Simulation summary

Within DFT-HSE06, Pd4Co4Si3Ge [I4mm] (remark: doubtful: a missing or small moment may come from starting with too little spin, or none) is found to have a density of states within about 0.4 eV of the Fermi level of 0.404 states/eV per atom.
TiIrSi [Pnma] (at 15 GPa) was studied in TASK, where its density of states within about 0.4 eV of the Fermi level equals 0.555 states/eV per atom.
Within DFT-HSE06, Pd5Cu3 [P63/mcm] is found to have a density of states within about 0.4 eV of the Fermi level of 0.449 states/eV per atom and an energy relative to the P4/mmm structure of 123.7 meV/atom.
Within vdW-DF, Al$_4$FeLa [Pmma, orthorhombic] is found to have a density of states within about 0.4 eV of the Fermi level of 0.591 states/eV per atom.
NpSi2 [C2/c] (+2.4% uniaxial strain along [010]) was studied in DFT-PBEsol, where its density of states within about 0.4 eV of the Fermi level equals 1.867 states/eV per atom, its largest spin moment on one atom equals 3.349 μB, its energy relative to the unstrained cell equals 7.065 meV/atom and its uniaxial stress, positive in tension equals 4.883 GPa.
Within DFT-HSE06, PbRhHf [Pnma, orthorhombic] (+0.75% uniaxial strain along [100]) is found to have a density of states within about 0.4 eV of the Fermi level of 0.453 states/eV per atom.
Ge$_7$Si$_2$C$_3$ [P3m1, trigonal] was studied in DFT-r2SCAN, where its density of states within about 0.4 eV of the Fermi level equals 0.143 states/eV per atom.
Within v2-sregTM, PtIr$_3$Ba$_2$ [C2/m, monoclinic] is found to have a density of states within about 0.4 eV of the Fermi level of 0.873 states/eV per atom.
Within DFT-PBEsol, Mg$_5$MnZrHf$_5$ [Imm2, orthorhombic] (on the lattice of Hf5ZrMnZn5) is found to have a density of states within about 0.4 eV of the Fermi level of 0.525 states/eV per atom.
V$_5$Ge$_3$ [P6$_3$/mcm, hexagonal] (+3% biaxial strain in the (0001) plane) was studied in DFT-PBEsol, where its density of states within about 0.4 eV of the Fermi level equals 1.009 states/eV per atom, its spin polarisation near the Fermi level equals 3.64 %, its largest spin moment on one atom equals 0.425 μB, its energy relative to the unstrained cell equals 31.22 meV/atom and its mean in-plane stress, positive in tension equals 11.27 GPa.
MoRbTeO$_6$ [P312, trigonal] was studied in DFT-r2SCAN, where its density of states within about 0.4 eV of the Fermi level equals 0.181 states/eV per atom.
Within DFT-PBEsol, Pd$_2$USi$_2$ [I4/mmm, tetragonal] (+1.2% biaxial strain in the (001) plane) is found to have a density of states within about 0.4 eV of the Fermi level of 1.534 states/eV per atom, an energy relative to the unstrained cell of 3.165 meV/atom and a mean in-plane stress, positive in tension of 2.252 GPa.
Within DFT-HSE06, CoZrGe [Pnma, orthorhombic] is found to have a density of states within about 0.4 eV of the Fermi level of 0.457 states/eV per atom.
Within WC, InCr$_4$Te$_8$ [F-43m, cubic] (spins up-up-down-down) is found to have a density of states within about 0.4 eV of the Fermi level of 0.438 states/eV per atom, a largest spin moment on one atom of 2.750 μB and an energy relative to the parallel start of 71.53 meV per Cr atom.
Within WC, MoO$_2$ [Pa-3, cubic] is found to have a density of states within about 0.4 eV of the Fermi level of 0.471 states/eV per atom, a spin polarisation near the Fermi level of 27.33 % and a largest spin moment on one atom of 1.285 μB.
TiAl2 [I41/amd] (+0.75% biaxial strain in the (001) plane) was studied in LAK, where its density of states within about 0.4 eV of the Fermi level equals 0.403 states/eV per atom.
Within DFT-HSE06, Ru2CoNiAl4 [P4/mmm] (P4/mmm order with 100% unlike pairs) is found to have a density of states within about 0.4 eV of the Fermi level of 0.165 states/eV per atom.
InPt$_2$U [I4/mmm, tetragonal] (+3% biaxial strain in the (001) plane, other dimensions held) was studied in HISS, where its density of states within about 0.4 eV of the Fermi level equals 0.459 states/eV per atom and its largest spin moment on one atom equals 1.956 μB.
Within AM05, ZrHf$_3$C$_2$ [R-3m, rhombohedral] is found to have a density of states within about 0.4 eV of the Fermi level of 0.536 states/eV per atom.
Within DFT-PBEsol, Co$_6$ZrGe$_4$Si$_2$ [P-6m2, hexagonal] (+3% biaxial strain in the (0001) plane, other dimensions held) is found to have a density of states within about 0.4 eV of the Fermi level of 0.750 states/eV per atom, an energy relative to the unstrained cell of 27.65 meV/atom and a mean in-plane stress, positive in tension of 11.14 GPa.
ZrIrAs [P4/nmm] was studied in DFT-HSE06, where its density of states within about 0.4 eV of the Fermi level equals 0.420 states/eV per atom.
HfTiTl4Al6 [Pmm2] was studied in DFT-PBEsol, where its density of states within about 0.4 eV of the Fermi level equals 0.503 states/eV per atom and its energy relative to the I-42m order equals -1.112 meV/atom.
UCo6Ge6 [P6/mmm] was studied in DFT-HSE06, where its density of states within about 0.4 eV of the Fermi level equals 0.254 states/eV per atom, its spin polarisation near the Fermi level equals -13.57 % and its largest spin moment on one atom equals 1.824 μB.
Mg4NiRhPt2Sb4 [I222] was studied in DFT-PBEsol, where its density of states within about 0.4 eV of the Fermi level equals 0.508 states/eV per atom.
Within DFT-PBEsol, orthorhombic intermetallic RuPtCuAl<sub>3</sub> [#65] is found to have a density of states within about 0.4 eV of the Fermi level of 0.311 states/eV per atom.
Within DFT (LDA), Zr$_2$Al$_4$C$_5$ [R-3m, rhombohedral] (+1.5% uniaxial strain along [1-100], other dimensions held) is found to have a density of states within about 0.4 eV of the Fermi level of 0.174 states/eV per atom.
monoclinic SrRh<sub>2</sub>SiGe [#8] was studied in DFT-PBEsol, where its density of states within about 0.4 eV of the Fermi level equals 0.351 states/eV per atom and its energy relative to the I4mm order equals 3.597 meV/atom.
Within DFT-r2SCAN, CdV$_4$O$_{10}$ [Amm2, orthorhombic] is found to have a density of states within about 0.4 eV of the Fermi level of 0.207 states/eV per atom, a spin polarisation near the Fermi level of 88.00 % and a largest spin moment on one atom of 0.699 μB.
Bi6Se5 [C2/m] was studied in AM05, where its density of states within about 0.4 eV of the Fermi level equals 0.437 states/eV per atom.
SnAu$_2$U [R-3m, rhombohedral] was studied in DFT-r2SCAN, where its density of states within about 0.4 eV of the Fermi level equals 1.028 states/eV per atom and its largest spin moment on one atom equals 2.552 μB.
Al$_2$AuPd [P-3m1, trigonal] was studied in r²SCAN+rVV10, where its density of states within about 0.4 eV of the Fermi level equals 0.402 states/eV per atom.
Within optB88-vdW, RhV [Pmma, orthorhombic] is found to have a density of states within about 0.4 eV of the Fermi level of 1.155 states/eV per atom.